HSE06 run on MoLaO4 in I41/a, tetragonal finished: max abs(m) in Mo atomic spheres = 0.45 μB
r2SCAN+rVV10 run on KLiPbCl4 in P21/m finished: VB1–VB2 splitting = 0.00 eV